DFT results

Crystal	Space group	Case	Functional	E$_{strained}$ − E$_{unstrained}$ [meV atom⁻¹]	Stress in shear [GPa]
CdTe$_2$Zn	R3m	sheared by +2.4% between the [1$\bar{1}$00] and [0001] axes	PET-OMat-S (machine-learned potential)	0.844	0.345